Computed values

## GaS, isolated sheet, uniaxially strained in-plane by +1%, normal to a shortest lattice vector
HSE06@PBE results
E_vac − E_VBM: 6.77 eV

## ordered In₀.₅Ga₀.₅S, isolated sheet, isotropic in-plane strain of -3%
DFT (PBEsol) results
remark: doubtful
E_vac − E_VBM: 6.46 eV

## ordered W₀.₅Mo₀.₅Se₂, isolated sheet, uniaxially strained in-plane by +1.5%, normal to a shortest lattice vector
SCAN results
E_vac − E_VBM: 5.45 eV

## In₅GaTe₂Se₄, isolated sheet, isotropic in-plane strain of -1.5%
LAK results
remark: doubtful
E_vac − E_VBM: 5.57 eV

## HfSSe, isolated sheet
DFT (PBEsol) results
E_vac − E_VBM: 5.85 eV

## LiScCl4, sheet
hybrid DFT (HSE06) results
E_vac − E_VBM: 8.82 eV

## ordered In₀.₇₅Ga₀.₂₅Te, isolated sheet, isotropic in-plane strain of +3%
PBE+D3(BJ) results
E_vac − E_VBM: 5.30 eV

## ordered ReMoS₂.₅Se₁.₅, isolated sheet
revPBE results
remark: doubtful
E_vac − E_VBM: 4.18 eV

## MoS₂, isolated sheet, isotropic in-plane strain of +2.4%
DFT (PBEsol) results
E_vac − E_VBM: 5.85 eV

## ScTeCl, isolated sheet, isotropic in-plane strain of +3%
DFT (PBEsol) results
remark: doubtful
E_vac − E_VBM: 4.91 eV

## HgGeBr₅Cl, isolated sheet
DFT (PBEsol) results
remark: doubtful
E_vac − E_VBM: 6.84 eV

## WSSe, isolated sheet, isotropic in-plane strain of +1%
DFT (PBEsol) results
remark: doubtful
E_vac − E_VBM: 5.86 eV